Computed values

ωB97M-V/C-PCM//B3LYP-D4 gives the aqueous oxidation of the Ge-Si bond of Ge(SiH3)2(OH)-SiH3 (a cluster model of SiGe) by H2O2 (3 further explicit waters, etchant at 1 mol/L, multistep oxidation) (remark: this method missed its lab check; the change with temperature is unreliable; ωB97M-V's barriers for Ge and SiGe are far above those from measured etch rates) a base-10 logarithm of the per-bond Eyring rate in s⁻¹ at 80 °C and an etchant concentration of 1 mol L⁻¹ of -4.2.
r²SCAN-D4/SMD//B3LYP-D4 gives the aqueous cleavage of the Si-H bond of Si(SiH3)(PH2)(OH)-H (a cluster model of silicon with phosphorus) by HF (extra explicit waters: 3, etchant: 1 M, mechanism: associative) (remark: this method missed its lab check; the change with temperature is unreliable) a base-10 logarithm of the per-bond Eyring rate in s⁻¹ at 80 °C and an etchant concentration of 1 mol L⁻¹ of 4.4.
PBE0-D3(BJ)/SMD//B3LYP-D4 predicts that NH2O⁻-induced Si–C bond scission in SiF3–CH3 (low-k OSG cluster model) in aqueous solution (extra explicit waters: 3, etchant: 1 M, mechanism: associative) (remark: this method missed its lab check; the change with temperature is unreliable) has a base-10 logarithm of the per-bond Eyring rate in s⁻¹ at 80 °C and an etchant concentration of 1 mol L⁻¹ of -6.9.
PBE0-D3(BJ)/SMD//B3LYP-D4 predicts that the aqueous cleavage of the Si-N bond of Si(OH)3-N(SiH3)2 (a cluster model of silicon nitride) by NH2OH (by its O) (extra explicit waters: 3, etchant: 1 M, mechanism: associative) (remark: this method missed its lab check; the change with temperature is unreliable; ωB97M-V's Si-N barriers are far below those from measured etch rates) has a base-10 logarithm of the per-bond Eyring rate in s⁻¹ at 80 °C and an etchant concentration of 1 mol L⁻¹ of -0.2.
LC-ωPBE-D3(BJ)/SMD//B3LYP-D4 predicts that the aqueous-phase hydrolysis of the In-N linkage by water in the In(OH)F(H2O)-NHIn(OH)2(H2O) cluster representing InN (neat H₂O, hydrolytic route, 3 added explicit H₂O) (remark: this method missed its lab check; the change with temperature is unreliable; the metal has fewer neighbors than in many solids, so may react far more easily than its film; the metal may hold too few waters; ωB97M-V's barriers on metals are below measured ones; forms with a further bridge, which can be much lower, were left out) has a log10 of the pseudo-first-order Eyring rate constant per bond in s⁻¹ at 80 °C in pure water of 2.7 and a log10 of the pseudo-first-order Eyring rate constant per bond in s⁻¹ at 160 °C in pure water of 4.5.
ωB97M-V/C-PCM//B3LYP-D4 gives the aqueous cleavage of the Si-N bond of Si(NH2)2(OH)-NH2 (a cluster model of silicon nitride) by OH⁻ (3 further explicit waters, etchant at 1 mol/L, associative path) (remark: this method missed its lab check; the change with temperature is unreliable; ωB97M-V's Si-N barriers are far below those from measured etch rates) a base-10 logarithm of the per-bond Eyring rate in s⁻¹ at 80 °C and an etchant concentration of 1 mol L⁻¹ of 0.6.
DLPNO-CCSD(T)/CBS//B3LYP-D4 plus ωB97M-V/SMD solvation predicts that the wet-chemical oxidation of the Si-H bond in a SiH(SiH3)2-H cluster representing silicon by aqueous ClO⁻ (stepwise oxidation mechanism, 3 additional explicit waters, etchant concentration 1 mol/L) (remark: this method missed its lab check; the change with temperature is unreliable) has a base-10 logarithm of the per-bond Eyring rate in s⁻¹ at 80 °C and an etchant concentration of 1 mol L⁻¹ of -2.3.
LC-ωPBE-D3(BJ)/SMD//B3LYP-D4 gives the aqueous cleavage of the Si-Ge bond of Si(OH)3-GeH3 (a cluster model of SiGe) by HF (3 further explicit waters, etchant at 1 mol/L, associative path) (remark: this method missed its lab check; the change with temperature is unreliable; ωB97M-V's barriers for Ge and SiGe are far above those from measured etch rates) a base-10 logarithm of the per-bond Eyring rate in s⁻¹ at 80 °C and an etchant concentration of 1 mol L⁻¹ of 0.6.
LC-ωPBE-D3(BJ)/SMD//B3LYP-D4 predicts that aqueous Si-N bond rupture in the Si(OSiH3)2(NH2)-NHSiH3 cluster model of Si oxynitride with HF2⁻ as the etching species (extra explicit waters: 3, etchant: 1 M, mechanism: associative) (remark: this method missed its lab check; the change with temperature is unreliable; probably overstates the barrier, as another protonated group would leave first; ωB97M-V's Si-N barriers are far below those from measured etch rates) has a base-10 logarithm of the per-bond Eyring rate in s⁻¹ at 80 °C and an etchant concentration of 1 mol L⁻¹ of 4.9.
PBE0-D3(BJ)/SMD//B3LYP-D4 predicts that the aqueous cleavage of the Si-O bond of Si(OH)2-O in the ring Si(OH)2O(SiH2O)2 (a cluster model of strained SiO2) by HF with H3O⁺ (1 M pre-complexed etchant, +3 explicit H2O, associative route) (remark: this method missed its lab check; the change with temperature is unreliable) has a log10(k_Eyring/s⁻¹) per bond at 80 °C with 1 mol/L pre-associated etchant of 1.5.
LC-ωPBE-D3(BJ)/SMD//B3LYP-D4 gives the aqueous cleavage of the Zn-O bond of Zn(OH)(H2O)2-OZn(OH)(H2O)2 (a cluster model of an oxide of In, Ga, Zn or Sn, such as IGZO or ITO) by HF2⁻ (3 further explicit waters, etchant at 1 mol/L, a path on which the metal first binds the new group) (remark: this method missed its lab check; the change with temperature is unreliable; the metal has fewer neighbors than in many solids, so may react far more easily than its film; the metal may hold too few waters; ωB97M-V's barriers on metals are below measured ones; forms with a further bridge, which can be much lower, were left out) a base-10 logarithm of the per-bond Eyring rate in s⁻¹ at 80 °C and an etchant concentration of 1 mol L⁻¹ of 5.8.
ωB97M-V/C-PCM//B3LYP-D4 gives the aqueous cleavage of the Zn-O bond of Zn(OH)(H2O)2-OGa(OH)2(H2O) (a cluster model of an oxide of In, Ga, Zn or Sn, such as IGZO or ITO) by water (neat H₂O, hydrolytic route, 3 added explicit H₂O) (remark: this method missed its lab check; the change with temperature is unreliable; the metal has fewer neighbors than in many solids, so may react far more easily than its film; the metal may hold too few waters; ωB97M-V's barriers on metals are below measured ones; forms with a further bridge, which can be much lower, were left out) a log10 of the pseudo-first-order Eyring rate constant per bond in s⁻¹ at 80 °C in pure water of 7.1 and a log10 of the pseudo-first-order Eyring rate constant per bond in s⁻¹ at 160 °C in pure water of 6.5.
LC-ωPBE-D3(BJ)/SMD//B3LYP-D4 gives the reaction of the HF2⁻ anion with GeH(SiH3)(OH)–SiH3 (model compound for SiGe) that cleaves the Ge–Si linkage in water (3 extra explicit H2O, [etchant] = 1 M, direct route, no adduct) (remark: this method missed its lab check; the change with temperature is unreliable; ωB97M-V's barriers for Ge and SiGe are far above those from measured etch rates) a base-10 logarithm of the per-bond Eyring rate in s⁻¹ at 80 °C and an etchant concentration of 1 mol L⁻¹ of -11.5.
ωB97M-V/C-PCM//B3LYP-D4 predicts that the aqueous cleavage of the Si-O bond of Si(CH2SiH3)(OH)2-OSiH3 (a cluster model of a low-k film or a silane's monolayer) by acid hydrolysis with H3O⁺ (extra explicit waters: 3, etchant: 1 M, mechanism: associative) (remark: this method missed its lab check; the change with temperature is unreliable; probably too high, as the hydronium must stay beside the bond) has a base-10 logarithm of the per-bond Eyring rate in s⁻¹ at 80 °C and an etchant concentration of 1 mol L⁻¹ of -3.5 and a base-10 logarithm of the per-bond Eyring rate in s⁻¹ at 160 °C and an etchant concentration of 1 mol L⁻¹ of -2.3.
PBE0-D3(BJ)/SMD//B3LYP-D4 gives the aqueous cleavage of the Si-N bond of Si(NH2)2-NH in the ring Si(NH2)2NH(SiH2NH)2 (a cluster model of silicon nitride) by HF with H3O⁺ (1 M pre-complexed etchant, +3 explicit H2O, associative route) (remark: this method missed its lab check; the change with temperature is unreliable; probably overstates the barrier, as another protonated group would leave first; another path, with a much lower barrier, may be taken instead; ωB97M-V's Si-N barriers are far below those from measured etch rates) a log10(k_Eyring/s⁻¹) per bond at 80 °C with 1 mol/L pre-associated etchant of 9.0.
PBE0-D3(BJ)/SMD//B3LYP-D4 predicts that the aqueous cleavage of the Si-Sb bond of SiH2(OH)-SbH2 (a cluster model of antimony-doped silicon) by HF2⁻ (extra explicit waters: 3, etchant: 1 M, mechanism: associative) (remark: this method missed its lab check; the change with temperature is unreliable; the vibrations don't confirm a saddle) has a base-10 logarithm of the per-bond Eyring rate in s⁻¹ at 80 °C and an etchant concentration of 1 mol L⁻¹ of 4.0.
LC-ωPBE-D3(BJ)/SMD//B3LYP-D4 gives the aqueous cleavage of the Si-O bond of Si(OH)3-OSiH3 (a cluster model of SiO2) by HO2⁻ (keeping its O-O bond) (3 further explicit waters, etchant at 1 mol/L, associative path) (remark: this method missed its lab check; the change with temperature is unreliable) a base-10 logarithm of the per-bond Eyring rate in s⁻¹ at 80 °C and an etchant concentration of 1 mol L⁻¹ of 2.0.
ωB97M-V/C-PCM//B3LYP-D4 gives the aqueous cleavage of the Si-Br bond of Si(SiH3)3-Br (a cluster model of silicon after a halogen's etch) by HO2⁻ (keeping its O-O bond) (3 further explicit waters, etchant at 1 mol/L, associative path) (remark: this method missed its lab check; the change with temperature is unreliable; rough, as its top isn't a saddle) a base-10 logarithm of the per-bond Eyring rate in s⁻¹ at 80 °C and an etchant concentration of 1 mol L⁻¹ of 7.4.
ωB97M-V/C-PCM//B3LYP-D4 predicts that the aqueous cleavage of the In-N bond of InCl2(H2O)-NH2 (a cluster model of InN) by water (3 further explicit waters, in pure water, hydrolysis) (remark: this method missed its lab check; the change with temperature is unreliable; the metal has fewer neighbors than in many solids, so may react far more easily than its film; the metal may hold too few waters; ωB97M-V's barriers on metals are below measured ones) has a log10 of the pseudo-first-order Eyring rate constant per bond in s⁻¹ at 80 °C in pure water of 4.5 and a log10 of the pseudo-first-order Eyring rate constant per bond in s⁻¹ at 160 °C in pure water of 6.0.
LC-ωPBE-D3(BJ)/SMD//B3LYP-D4 gives the oxidation of the Si–Si bond in the silicon cluster model SiH2F–SiH3 by aqueous peracetic acid (stepwise oxidation mechanism, 3 additional explicit waters, etchant concentration 1 mol/L) (remark: this method missed its lab check; the change with temperature is unreliable) a base-10 logarithm of the per-bond Eyring rate in s⁻¹ at 80 °C and an etchant concentration of 1 mol L⁻¹ of -2.5.
ωB97M-V/C-PCM//B3LYP-D4 predicts that the aqueous cleavage of the Ge-O bond of GeF3-OSiH3 (a cluster model of SiGe's oxide) by HCl (3 further explicit waters, etchant at 1 mol/L, its parts already together, associative path) (remark: this method missed its lab check; the change with temperature is unreliable) has a log10(k_Eyring/s⁻¹) per bond at 80 °C with 1 mol/L pre-associated etchant of 4.7.
r²SCAN-D4/SMD//B3LYP-D4 gives the oxidation of the Si-H bond in the SiGe cluster model Si(GeH3)(SiH3)(OH)-H by aqueous peracetic acid (stepwise oxidation mechanism, 3 additional explicit waters, etchant concentration 1 mol/L) (remark: this method missed its lab check; the change with temperature is unreliable) a base-10 logarithm of the per-bond Eyring rate in s⁻¹ at 80 °C and an etchant concentration of 1 mol L⁻¹ of 2.1.
r²SCAN-D4/SMD//B3LYP-D4 predicts that the aqueous cleavage of the Si-C bond of Si(CH2SiH3)F2-CH2SiH3 (a cluster model of SiC or SiCO) by water (3 further explicit waters, in pure water, direct path with no adduct) (remark: this method missed its lab check; the change with temperature is unreliable) has a log10 of the pseudo-first-order Eyring rate constant per bond in s⁻¹ at 80 °C in pure water of -11.1 and a log10 of the pseudo-first-order Eyring rate constant per bond in s⁻¹ at 160 °C in pure water of -8.3.
LC-ωPBE-D3(BJ)/SMD//B3LYP-D4 predicts that Si-Si bond cleavage in Si(SiH3)(OH)2-SiH3 (a cluster model of silicon) by NH3 in aqueous solution (extra explicit waters: 3, etchant: 1 M, mechanism: associative) (remark: this method missed its lab check; the change with temperature is unreliable) has a base-10 logarithm of the per-bond Eyring rate in s⁻¹ at 80 °C and an etchant concentration of 1 mol L⁻¹ of -4.1.